Formula  Space group  System  Theory  Remark  Result
Ti3AlB  Pm-3m  -  PET-OMat-S (machine-learned potential)  -  lowest optical-branch frequency at the BZ center (negative for an imaginary mode) 196.6 cm^-1
PbSiGe6  I-4  +1% biaxial strain parallel to (001)  r²SCAN  -  lowest optical-branch frequency at the BZ center (negative for an imaginary mode) 64.40 cm^-1
YAgSe2  P-3m1  -  r2SCAN+D3(BJ)-ATM  -  lowest optical-branch frequency at the BZ center (negative for an imaginary mode) 45.43 cm^-1; orientationally averaged electronic relative permittivity εr,∞ 8.602; orientationally averaged refractive index in the long-wavelength limit 2.933
ZnO (zinc oxide)  P42/mmc  -  GGA-PBEsol  doubtful  lowest optical-branch frequency at the BZ center (negative for an imaginary mode) 26.84 cm^-1